LiBeGaAs2 in P-4m2
functional: r2SCAN
ionisation energy of a hydrogen-like donor: 18.0 meV
effective donor Bohr radius aD: 29.5 Å
static permittivity εs in the screened Coulomb potential of a point charge: 13.5